[transition-state theory on r²SCAN+rVV10] a-HfO₂ with a surface OH coverage of 6.7 per nm², reaction O-H* + Hf(NMe2)4 → O-Hf(NMe2)3* + HNMe2 (Hf(NMe2)4 = tetrakis(dimethylamido)hafnium) at a full inhibitor layer of benzoic acid (bound by PhCOOH + OH* → C7H5O2* + H2O; 5.0 per nm²), at a gas pressure of 10 Pa, in a 1.19 nm² simulation cell (remark: not checked against measurements; from a constrained structure, not a true saddle; one patch of a glass that a learned potential made; with estimated vibrations): base-10 logarithm of the Arrhenius A factor for reaction from the adsorbed precursor state in s⁻¹ at 250 °C = 9.9, log10[k(250 °C)/s⁻¹] for the adsorbed precursor state reacting = -74.4
[transition-state theory on r²SCAN+rVV10] W(110)-(2×1)-O (0.5 ML, threefold hollow sites), reaction [C2H6N]* + Ru(EtCp)2 → EtCp* + [C2H6N]Ru(EtCp) (Ru(EtCp)2 = bis(ethylcyclopentadienyl)ruthenium) at a full inhibitor layer of (dimethylamino)trimethylsilane (bound by SiMe3(NMe2) → SiC3H9* + C2H6N*; 1.2 per nm²), at a gas pressure of 10 Pa, in a 1.70 nm² simulation cell (remark: not checked against measurements; an inhibitor lifts off the surface, over an unknown barrier; from a constrained structure, not a true saddle; with estimated vibrations): base-10 logarithm of the Arrhenius A factor for reaction from the adsorbed precursor state in s⁻¹ at 250 °C = 13.5, log10[k(250 °C)/s⁻¹] for the adsorbed precursor state reacting = -24.5